Calculated properties

We ran Boltzmann equation in r2SCAN on GaSi2PO2N4 in P1, #1 (temperature: 300) and found that its orientation-averaged phonon thermal conductivity at 300 K from r²SCAN Boltzmann transport calculations is 45.69 W m⁻¹ K⁻¹, its κ_lat along the lowest-conductivity axis (T = 300 K, r²SCAN) is 38.4 W m⁻¹ K⁻¹, its ratio of maximum to minimum directional lattice thermal conductivity at 300 K from the Boltzmann transport equation with the r2SCAN functional is 1.31, its r2SCAN BTE mode-averaged phonon linewidth normalized by frequency at 300 K is 0.54 % and its coherence fraction κ_C/(κ_P + κ_C) at 300 K from r2SCAN BTE calculations is 0.21 %.